First-principles data

Crystal & Symmetry & Method & E$_f$ [eV per atom] \\
\hline
PbGe$_8$C & R3m & r2SCAN+rVV10 & 0.39 \\